Simulation summary

a mean-field microkinetic model on r2SCAN+rVV10//rev-vdW-DF2 (worse than guessing on published processes) run on thermal ALD of Rh on Rh(111) using Rh(CH₂CHCH₂)(CO)₂ and O₂, doses: 10 Pa for 2 s then 100 Pa for 10 s, with 5 s purges (remark: this model missed its lab check; the model has no sink for the precursor's carbon, so any that stays limits growth; the slab's lower magnetic state isn't used; no growth of Rh, with solid C favoured; that may be false, as this functional puts deposition too far uphill) finished: net Rh gain per ALD cycle at a substrate temperature of 100 °C = 0.00 atoms/nm²